The etch step CCl4(g) → CCl3 (near the surface, with no covalent bond to it) + Cl (on 1 Ga) (CCl4 breaking its C-Cl bond) on clean GaP(110) (1.25 nm² cell) was studied in r²SCAN+rVV10, where its r(Cl-C) at the TS, bond broken equals 2.50 Å and its lower bound on the magnitude of the transition-state imaginary frequency equals 196 cm⁻¹.